Computed values

r²SCAN predicts that an O atom (bonded to 1 In and 2 Ga; 3.13 Å from the defect) at interstitial H (charge -1; as a hydroxyl; nearest metals In at 2.6 Å, Ga at 2.6 Å, In at 2.7 Å, Ga at 2.8 Å and In at 2.8 Å) in amorphous indium gallium zinc oxide with an atomic ratio of In:Ga:Zn = 2:3:1 (remark: such values missed their lab check; a learned potential made the glass; metals trap two of the electrons, and in HSE06 such forms are almost never as stable as charge +1; includes a lasting rearrangement of the glass) has a quadrupole coupling C_Q of ¹⁷O of 2.67 MHz and a field-gradient asymmetry η of 0.89.
B3LYP-D4/C-PCM with 12 explicit outer waters gives [TaO(HPO4)(OH)3(H2O)]2− in water (octahedral, singlet, ligand bound by 1 phosphoryl O, protonated at phosphoryl O; ligand, in any protonation state: phosphate) a mean bond length from Ta to the ligand's phosphoryl O of 2.026 Å, a mean bond length from Ta to oxo of 1.802 Å, a mean bond length from Ta to hydroxide of 2.010 Å, a mean bond length from Ta to water of 2.396 Å, a number of hydrogen bonds donated to the outer waters of 4 and a number of hydrogen bonds accepted from the outer waters of 12.
harmonic transition-state theory on rev-vdW-DF2 gives the reaction ScCp2Cl* → ScCp2* + Cl* on Al/Sc-terminated Al3Sc(111) precovered with 3.4 CH3CH(CH2)CH3 per nm² (surface cell area 2.03 nm²) (remark: this method missed its lab check on clean surfaces' barriers; the barrier may be too high, as the path starts above the reactants' lowest state; may be too fast, as any rise to the separated fragments isn't counted) a log10 of the forward rate constant in s⁻¹ (200 °C) of -5.1, a log10 of the forward rate constant in s⁻¹ (300 °C) of -2.3, a log10 of the forward rate constant in s⁻¹ (400 °C) of -0.3 and a log10 of the reaction probability per collision from the gas (300 °C, if the layer doesn't block it) of -15.7.
r2SCAN+rVV10 predicts that the band of the bend of CH bonded to two C and Ru (mixed with the C-C stretch of CH bonded to two C and Ru; the 5th highest in wavenumber of 7 such; 2 modes per cell) at the reacting site after the step RuCp2 → Ru(C5H5)* + C5H5* on Ru(0001) surface with a (2×2) overlayer of O in hcp hollows at 0.25 ML coverage (cell area 1.0 nm²) (remark: not checked against measurements; the product may have lower forms) has an infrared intensity (per cell, field normal to the surface) of 0.1 km/mol.
harmonic transition-state theory on optB88-vdW//rev-vdW-DF2 gives the reaction Ni(CH2CHCH2)(Cp)* → Ni(CH2CCH2)(Cp)* + H* on Ni-terminated δ-Ni2Si(100) (axes b < a < c) precovered with 1.9 CH2CHCH2 per nm² (1.05 nm² cell) (remark: the same calculation in rev-vdW-DF2 missed its lab check on clean surfaces' barriers; the layer rearranges into a higher form than its reference, and a lower one may exist; close to its periodic image, so may depend on the cell's size; DFT didn't follow the whole path; may be too fast, as any rise to the separated fragments isn't counted) a log10 of the reaction probability per collision from the gas (300 °C, if the layer doesn't block it) of 0.0.
TASK on r2SCAN geometries gives rutile GeO2 (P42/mnm) with Cl at 1.04% of the O positions and a dopant density of 7.5 × 10²⁰ /cm³ (regularly spaced neutral dopants, constrained to the pristine r2SCAN cell, no SO coupling) (remark: the same calculation in HSE06 missed its lab check) a Fermi level above the valence band edge of 4.168 eV, a rise of the absorption edge of 0.947 eV, an optical effective mass of the electrons of 0.439 m_e and a unscreened plasma energy of 1.53 eV.
HSE predicts that N_O point defect close to the interface of amorphous HfO2 on amorphous InGa3Zn2O8 (1.9 Å from interface 1 in a-HfO2, coordinated by 3 Hf and 1 Zn) (remark: one site in one model; one charge is only metastable; includes a wider rearrangement of the stack; not converged with the cell's size; this method missed its lab check) has a transition level above valence band of amorphous HfO2 (+3/+2) of 2.81 eV and a transition level below conduction band of amorphous HfO2 (+3/+2) of 2.74 eV.
rev-vdW-DF2 gives the band of the antisymmetric La-O stretch of OH bonded to three La (mixed with the bend of OH bonded to three La; one mode per cell) at the reacting site before the step O-H* + SiMe3(NMe2) → O-SiMe3* + HNMe2 on (0001)-oriented hexagonal La2O3 with a hydroxylated surface (OH coverage: 10.0 nm⁻²) (cell area 1.2 nm²) (remark: one of several forms of this termination) a mean length of the stretching bonds of 2.491 Å.
r2SCAN+rVV10 gives P21/c ZrO2 with 6.25% of the cations replaced by Ca and 6.25% by Mo (stress-free, Zr28Ca2Mo2O64 SQS supercell, one configuration) an effective coordination number of Ca of 6.7, a mean bond length of Ca of 2.289 Å, an effective coordination number of Zr of 6.6, a mean bond length of Zr of 2.139 Å, an effective coordination number of Mo of 6.0 and a mean bond length of Mo of 1.959 Å.
PBEsol on HSE06 geometries predicts that In on Hf's site next to Sn on Hf's site in monoclinic HfO2 in P21/c (charge 0, spin 1/2, about C1 symmetry, nucleus: Sn with 7 O at 2.03 to 2.44 Å, part of the defect, 5.22 Å from the atom with the most spin) (remark: a lower, rearranged state exists) has a net spin on the atom (in its Voronoi cell) of 0.000 electrons.
r²SCAN gives an O atom (bonded to 3 In and 1 Zn; 3.04 Å from the defect) at an O vacancy holding one H (charge +1; as H on metal; the missing O was bonded to 3 In; nearest metals In at 2.0 Å, In at 2.0 Å, In at 2.2 Å, Zn at 3.3 Å and In at 3.6 Å) in amorphous ternary oxide containing indium and zinc in a mole ratio of 5 to 1 (remark: not checked against measurements; a learned potential made the glass; without the cell's charged background, about 0.2 eV higher per unit of positive charge; with the core hole its sign may differ) an initial-state O 1s binding-energy shift (relative to its element's mean in the defect-free film) of 0.46 eV and an initial-state O 1s binding-energy shift (relative to the same atom without the defect) of 0.17 eV.
HSE06-D3(BJ)//r2SCAN+rVV10 with a CCSD(T) cluster correction predicts that the etch step (*N)2(*NH)SiH + H2O(g) → (*N)2SiH(OH)···*NH2 (H2O adding across the Si-N back bond (to *NH)) on β-Si3N4(0001) with 6.0 NH and 6.0 Si-H per nm² (1.50 nm² surface cell) (remark: not checked against measurements) has an adsorption energy before reaction (negative if bound) of -0.36 eV and a reaction energy (from the separated reactants to the product) of 0.60 eV.
harmonic transition-state theory on optB88-vdW//rev-vdW-DF2 gives the reaction Al(CH3)2Cl* → Al(CH3)Cl* + CH3* on Al-terminated γ-TiAl(110) precovered with 4.4 N(CH3)2 per nm² (surface cell area 1.37 nm²) (remark: the same calculation in rev-vdW-DF2 missed its lab check on clean surfaces' barriers; may be too fast, as any rise to the separated fragments isn't counted) a log10 of the forward rate constant in s⁻¹ (200 °C) of -3.7, a log10 of the forward rate constant in s⁻¹ (300 °C) of -1.4, a log10 of the forward rate constant in s⁻¹ (400 °C) of 0.2 and a log10 of the reaction probability per collision from the gas (300 °C, if the layer doesn't block it) of -12.9.
optB88-vdW//rev-vdW-DF2 predicts that the reaction TaCp2* → Ta(cyclo[CCHCHCHCH])(Cp)* + H* on N-terminated ε-TaN(10-11) (remark: the same calculation in rev-vdW-DF2 missed its lab check; the barrier may be too low, as DFT didn't follow the whole path; the barrier may be far too high, as the path may not begin at the reactant's lowest pose) has an activation barrier from the adsorbed reactant of 0.55 eV.
r2SCAN ΔSCF on r2SCAN+rVV10 geometries predicts that a Zr atom (in C8H25N4Zr; bonded to 4 N, and to O of the surface) of reacted Zr(NMe2)4 (turned into C8H25N4Zr (with H from the slab, on O)) on (OH + H)/Si0.5Ge0.5(100) (Si–OH and Ge–H on each dimer, alternate sides of the row) (adsorbed at an areal density of 0.82/nm²) (remark: not checked against measurements; one random arrangement of the alloy; other products may be lower; less sure, as electrons probably drifted into a level that the hole pulls down; less sure for a transition metal in a compound) has a core-level Zr 3d5/2 binding-energy shift (relative to Zr bonded to 4 N in gaseous Zr(NMe2)4) of -0.30 eV and a final-state (screening) part of the Zr 3d5/2 shift (relative to Zr bonded to 4 N in gaseous Zr(NMe2)4) of -1.09 eV.
r2SCAN+rVV10//rev-vdW-DF2 predicts that the reaction CoCp(CO)2(g) + 2 SiH4(g) → CoSi2(s) + CH3CCH(g) + C2H2(g) + 2 CO(g) + 7/2 H2(g) (remark: this method missed its lab check, putting depositions too far uphill) has an electronic reaction energy of 3.51 eV, a reaction free energy with each gas at 1 bar (200 °C) of 0.31 eV, a reaction free energy with each gas at 1 bar (300 °C) of -0.29 eV and a reaction free energy with each gas at 1 bar (400 °C) of -0.91 eV.